Sb(Y)[0] (next to 3 Sb and 3 Te) in Y8Sb3PTe4 (space group R-3m) (32-atom supercell, elemental reference states) was studied in r²SCAN, where its formation enthalpy equals 3.7 eV.
Within r²SCAN, a neutral Hg vacancy (site 2 of 3) in Hg3ZnSe2Te2 (space group Pm) (32-atom cell, from the pure elements) is found to have a formation enthalpy of 1.1 eV.